At the rev-vdW-DF2//r2SCAN+rVV10 level, the reaction Hf(MeCp)2Me(OMe) → Hf(MeCp)2(OMe)* + Me* (Hf(MeCp)2Me(OMe) = methoxo(methyl)bis(methylcyclopentadienyl)hafnium) at a full inhibitor layer of 3-hexyne (bound by hexyne → C6H9* + ½ H2; 3.2 per nm²) on bare Ru(0001) surface (1.57 nm² supercell) (remark: not checked against measurements; an unconfirmed saddle) shows a transition-state energy (relative to the separated reactants) of 1.89 eV, an activation barrier (from the adsorbed state) of 2.53 eV and a shift of the transition-state energy by the inhibitor (inhibited less uninhibited surface, each at its best site) of 3.09 eV.
According to optB88-vdW//r2SCAN+rVV10, the reaction GeH4 → GeH3* + H* (with the H going to the surface's N, opening one of the surface's Si-N bonds) on a-Si₃N₄ surface bearing 4.3 NH₂ groups and 4.3 NH groups per nm² (1.16 nm² supercell) (remark: r2SCAN+rVV10 missed its lab check on barriers; its edge-sharing tetrahedra may be unusually reactive; one patch of a glass that a learned potential made; the slab has a lower form) has an activation barrier (from the adsorbed state) of 1.01 eV and a transition-state energy (relative to the separated reactants) of 0.61 eV.
According to r2SCAN+rVV10, AlN in the NaCl (B1) structure containing 58.3% scandium on the metal sites (unstressed, disorder represented by a single Sc₂₈Al₂₀N₄₈ quasirandom cell) has a mean Bader charge of Al of 2.51 e, a mean Bader charge of Sc of 1.89 e and a mean Bader charge of N of -2.15 e.
At the rev-vdW-DF2 level, near-surface diffusion of N deeper into Al/Sc-terminated Al₃Sc(111) (most weakly bound N adatom at a coverage of 4.6 atoms/nm² (4 per cell), the rest remaining adsorbed, from its most stable surface site to its most stable subsurface site within 2.15 Å of the surface) (remark: not checked against measurements) shows an overall barrier (without zero-point energy) of 0.82 eV, a zero-point correction to the barrier of -0.02 eV and a rate prefactor (300 °C) of 5.7e+12 s⁻¹.
According to DFT-r2SCAN, AlN (wurtzite), Be content 8.33% and Ge content 8.33% of cation sites (cell and ions relaxed to zero stress, one Al₄₀Be₄Ge₄N₄₈ SQS cell, single ferroelectric domain) (remark: the same calculation in r2SCAN+rVV10 missed its lab check) has a piezoelectric constant d33 of 4.6 pm/V, a piezoelectric constant d31 of -1.8 pm/V, a piezoelectric constant d15 of -2.1 pm/V and a piezoelectric constant d33,f of a clamped film (along c) of 3.58 pm/V.
At the transition-state theory on HSE06-D3(BJ)//r2SCAN+rVV10 level, the etch step (*O)2SiF2 + CH3F(g) → (*O)SiF3 + *OCH3 (CH3F breaking the Si-O back bond; once the site has reacted with 1 HF) on F/α-cristobalite SiO₂(101) at a coverage of 4.9 nm⁻² (1.63 nm² surface cell) (remark: r2SCAN+rVV10 missed its lab check on barriers) shows a log10 of the rate of crossing the barrier in s⁻¹ (from the gas at 1 Torr, per free site, 25 °C) of -42.4, a log10 of the rate of crossing the barrier in s⁻¹ (from the gas at 1 Torr, per free site, 250 °C) of -23.4, a log10 of the rate of crossing the barrier in s⁻¹ (from the gas at 1 Torr, per free site, 600 °C) of -13.1, a log10 of the rate constant of crossing the barrier in s⁻¹ (from the adsorbed state, 25 °C) of -36.1 and a log10 of the rate constant of crossing the barrier in s⁻¹ (from the adsorbed state, 250 °C) of -16.0.
According to r2SCAN+rVV10, the reaction Ni(acac)* + Cl* + Hacac(g) → Ni(acac)2* + HCl(g) at the added Ni atom (originally bonded to 4 Cl) on NiCl₂(101̄4) carrying one additional NiCl₂ formula unit (1.44 nm² surface cell) (remark: not checked against measurements) has a reaction energy of the ligand's uptake of -0.21 eV.
According to rev-vdW-DF2, the band of the bend of SiH bonded to three Si (2 modes per cell) at the reacting site after the step SiH3* → SiH* + H2(g) (at two bonded surface atoms (Si-SiH3 and Si-H)) on otherwise H-saturated Si(110) surface (cell area 1.3 nm²) (remark: not checked against measurements; the product may have lower forms) has an infrared intensity (per cell, field normal to the surface) of 3.2 km/mol.
At the DFT-HSE06 level, missing O atom near the interface of an Al₂O₃ film on Al₀.₂₅Ga₀.₇₅N(0001) (interface 2 between Al₀.₂₅Ga₀.₇₅N (N face, (0001̄)) and amorphous Al₂O₃, 3.2 Å into the Al₂O₃, 3 Al nearest neighbours) (remark: one site in one model) shows a net spin moment (charge state +2) of 0.00 μB and a shortest distance across the vacancy, Al-Al (charge state +2) of 4.21 Å.
According to transition-state theory on optB88-vdW//r2SCAN+rVV10, bis(ethylcyclopentadienyl)ruthenium adsorbed on a full inhibitor layer of acetylacetone (enol) (bound by Hacac → C5H7O2* + ½ H2; 3.3 per nm²) on bare Mo(110) (1.54 nm² cell) (remark: not checked against measurements; with estimated vibrations) has a Arrhenius activation energy of molecular desorption (250 °C) of 0.70 eV, a log10 of the rate constant of molecular desorption in s⁻¹ (150 °C) of 9.9, a log10 of the rate constant of molecular desorption in s⁻¹ (250 °C) of 11.5 and a log10 of the rate constant of molecular desorption in s⁻¹ (350 °C) of 12.6.
At the r2SCAN-D4//ωB97X-D3(BJ) level, the gas-phase dissociation SnMe3(iPr) → SnMe2(iPr) + CH3 (remark: not checked against measurements) shows a bond dissociation energy at 0 K of 2.67 eV.
At the HSE06 on r2SCAN+rVV10 geometries level, ilmenite-type SmAlO3 (stress-free, space group R-3) (remark: not checked against measurements; the ilmenite-type cell's phonons weren't tested; 4f levels left out) shows a calculated band gap of 5.96 eV.
According to DFT-r2SCAN, a Ga atom (bonded to 4 O at 1.80 to 1.89 Å) (the lower in coupling of 2 such) in InGaZnO₄ (amorphous, quench rate = 270 K/ps) (pristine structure from quench run 2) (remark: such values missed their lab check; a learned potential made the glass) has a quadrupole coupling C_Q of ⁷¹Ga of 16.0 MHz and a field-gradient asymmetry η of 0.75.
According to DFT-HSE06, monoclinic (P21/c) HfO2 with Gd on 12.5% of the cation sites, Ce on 6.25% of the cation sites and compensating vacancies on 3.12% of the O sites (stress-free, one quasi-random Hf26Gd4Ce2O62 cell) (remark: not checked against measurements) has a shortest edge of the pseudocubic cell of 5.212 Å, a middle edge of the pseudocubic cell of 5.218 Å and a longest edge of the pseudocubic cell of 5.382 Å.
At the DFT-HSE06 level, interstitial H in cubic yttrium oxide (Ia3̄) (0 charge state, S = 1/2, symmetry close to C3) (remark: this charge is never the stable one) shows a net spin on all the H atoms of 0.62 electrons, a net spin on all the O atoms of 0.38 electrons and a net spin on all the Y atoms of 0.00 electrons.
At the LAK ΔSCF on r2SCAN geometries level, a Zn atom (neighbours O at 2.02, 2.04, 2.08, 2.13, 2.35 and 2.36 Å; nearest metal Zn at 2.71 Å; 2.47 Å from the defect) at interstitial H (charge +1; as a hydroxyl; nearest metals Zn at 2.4 Å, Zn at 2.4 Å, Zn at 2.5 Å, Zn at 2.7 Å and Zn at 2.8 Å) in amorphous InGaZnO_x (In/Ga/Zn molar ratio 1/1/4) (remark: not checked against measurements; a learned potential made the glass; without the cell's charged background, about 0.2 eV higher per unit of positive charge) shows a core-level Zn 2p binding-energy shift (relative to its element's mean in the defect-free film) of -0.29 eV.
At the rev-vdW-DF2 level, the NH₃ adsorbate on the Al/Co-terminated CoAl(110) facet (remark: this method missed its lab check) shows an adsorption energy (negative if bound) of -0.95 eV.
According to rev-vdW-DF2, the formation of SiCl* and an adsorbed fluorine atom from SiClF* on silicon-terminated C49-type TiSi₂(021) (Miller indices for a < c < b) (remark: not checked against measurements) has a reaction energy (each species adsorbed separately) of -0.19 eV.
At the r2SCAN ΔSCF on r2SCAN+rVV10 geometries level, an F atom (bonded to Ta; F-Ta 1.84 Å; one of 3 alike) of gaseous tantalum pentafluoride (TaF5) (isolated molecule) (remark: its lab check passed, but lacked some of these elements) shows a core-level F 1s binding energy (from the vacuum level, calibrated to one measured line) of 693.46 eV, a core-level F 1s binding-energy shift (relative to F bonded to H in gaseous HF) of -0.85 eV, an initial-state part of the F 1s shift (relative to F bonded to H in gaseous HF) of 1.32 eV and a final-state (screening) part of the F 1s shift (relative to F bonded to H in gaseous HF) of -2.17 eV.
According to DFT-r2SCAN, Gd-doped wurtzite Ga₀.₇₅Sc₀.₂₅N with Gd on 2.08% of cation sites (unstressed, disorder represented by a single Ga₃₅Sc₁₂GdN₄₈ quasirandom cell) (remark: the same calculation in r2SCAN+rVV10 missed its lab check) has an optical permittivity perpendicular to c of 5.73 and an optical permittivity along c of 5.86.
At the r2SCAN+rVV10 level, N2O adsorbed on Si0.5Ge0.5(100), with OH on each dimer's Si and H on its Ge, on alternate sides of the row (coverage 0.82 per nm², intact) (remark: one random arrangement of the alloy; at best metastable, as a reacted form is lower in r2SCAN+rVV10) shows a deformation energy of the surface of 0.03 eV, a deformation energy of the adsorbate of 0.00 eV, an interaction energy of the deformed adsorbate and surface of -0.32 eV, a nonlocal dispersion term of the adsorption energy of -0.13 eV, a zero-point energy change on adsorption of 0.02 eV and a highest harmonic wavenumber of the adsorbate of 2353 cm-1.
At the RPBE level, Li2PdGa (F-43m) (remark: not checked against measurements) shows a ballistic conductance per area (across the (001) plane) of 0.892 ×10¹⁵ S/m², a ballistic conductance per area (across the (110) plane) of 0.845 ×10¹⁵ S/m², a ballistic conductance per area (across the (111) plane) of 0.864 ×10¹⁵ S/m² and a ballistic conductance per area (mean over all planes) of 0.866 ×10¹⁵ S/m².
According to r2SCAN+rVV10, the α-PbO₂ phase of TiO₂ with 2 lanthanum in place of titanium and 1 oxygen vacancy per 12 formula units (space group P1̄, lowest-energy configuration sampled, fully relaxed at zero pressure) (remark: not checked against measurements; the α-PbO2-type cell is probably only metastable; the α-PbO2-type cell is partly reconstructed; the α-PbO2-type cell's phonons weren't tested) has a shortest lattice constant of 4.856 Å, a middle lattice constant of 4.907 Å, a longest lattice constant of 5.414 Å, a volume per formula unit of 32.16 Å³ and a largest displacement from an ideal site of 1.25 Å.
According to r2SCAN+rVV10, the clean m-HfO₂(1̄11) surface with an adsorbed W_4 cluster (most stable configuration found, no reaction with the surface) (remark: this method missed its lab check; rests on an intact structure that is metastable against reacting with the surface) has a binding energy per atom against isolated adatoms (positive if bound) of 2.84 eV, an energy to detach one atom as an isolated adatom of 4.34 eV and an energy to split into adsorbed clusters of 2 and 2 atoms of 5.08 eV.
According to r2SCAN+rVV10, AlN (wurtzite), Zn content 8.33% and Si content 8.33% of cation sites ((0001) film, 0% biaxial strain, one Al₄₀Zn₄Si₄N₄₈ SQS, single-domain) (remark: not checked against measurements) has an elastic constant C11 of 396 GPa, an elastic constant C12 of 139 GPa, an elastic constant C13 of 108 GPa, an elastic constant C33 of 381 GPa and an elastic constant C44 of 116 GPa.
According to scalar-relativistic Hartree-Fock, an isolated F⁰–Sb⁰ atom pair (ΔE = E_pair − ΣE_atom, lowest electronic state identified) (remark: not checked against measurements) has an interaction energy (1.1 Å apart) of 45.87 eV, an interaction energy (1.2 Å apart) of 25.92 eV, an interaction energy (1.3 Å apart) of 13.74 eV, an interaction energy (1.4 Å apart) of 6.435 eV, an interaction energy (1.5 Å apart) of 2.158 eV and an interaction energy (1.6 Å apart) of -0.254 eV.
At the RPBE//rev-vdW-DF2 level, CO2 adsorbed on Rh(111) precovered with 11.9 F per nm² (1.01 nm² cell) (remark: the same calculation in rev-vdW-DF2 missed its lab check on clean surfaces; it binds differently on the clean surface) shows a change in adsorption energy from the clean surface (positive if weaker) of 0.27 eV.
At the ωB97X-D3(BJ) level, the reactant complex of the gas-phase reaction Si(CH3)3(N(CH3)2) + Si(NH2)(OSiH3)3 → Si(CH3)3(NH2) + Si(OSiH3)3(N(CH3)2) (singlet; second reactant: a molecular model of an amino group on oxide; surface modeled: silicon oxynitride) shows a Si-N distance (longer bond that the reaction forms) of 4.01 Å and a Si-N Mayer bond order (longer bond that the reaction forms) of 0.00.
According to LAK on r2SCAN geometries, an O atom (bonded to 1 In and 2 Zn; to 1 In, 1 Ga and 2 Zn without the defect; 3.91 Å from the defect) at interstitial H (charge -1; as H on metal; nearest metals Zn at 1.7 Å, In at 2.0 Å, Zn at 2.4 Å, Ga at 3.2 Å and In at 3.2 Å) in amorphous In-Ga-Zn oxide (In:Ga:Zn = 4:2:3) (remark: such values missed their lab check; a learned potential made the glass; usually not the lowest form at this charge) has a quadrupole coupling C_Q of ¹⁷O of 4.19 MHz.
According to r2SCAN + T-matrix and Boltzmann transport, Sb on In's site in wurtzite InN (P63mc) (charge +2, no free-carrier scattering, 1e20 defects/cm³) (remark: this method missed its lab check on dopants that give free carriers; the defect's scattering is probably a little low) has a lattice thermal conductivity at 300 K (perpendicular to c) of 77.7 W/(m K) and a lattice thermal conductivity at 300 K (along c) of 82.4 W/(m K).
At the transition-state theory on optB88-vdW//r2SCAN+rVV10 level, HfCl4 adsorbed on a full inhibitor layer of butanal (bound by butanal + H* → C4H9O*; 3.0 per nm²) on m-ZrO₂(1̄11) hydroxylated with 4.5 bridging OH nm⁻² (cell footprint 1.33 nm², gas pressure set to 10 Pa) (remark: not checked against measurements; with estimated vibrations) shows a log10 of the equilibrium fractional coverage by the intact molecule, ignoring reactions (250 °C) of -0.6.
At the r2SCAN with HSE06 band edges level, a W atom occupying an Al lattice site in InAl₇N₈ (Cm) (ordered compound, not a random alloy, Wyckoff site 4b, 4 × N at d_avg = 1.90 Å) (remark: spin-orbit coupling matters here, and is left out; less sure for a partly filled d or f shell; the host's gap may be too narrow) shows a transition level above valence band (+2/+1) of 2.28 eV, a transition level below conduction band (+2/+1) of 2.25 eV, a transition level above valence band (+1/0) of 3.71 eV and a transition level below conduction band (+1/0) of 0.82 eV.